Calculated properties

r2SCAN gives CsCl-type AuZn a D_calc of 13.96 g/cm³, an energy relative to competing phases of 10 meV/atom, a cohesive energy of 2.67 eV atom⁻¹ and a D(E_F) of 0.23 per eV per atom.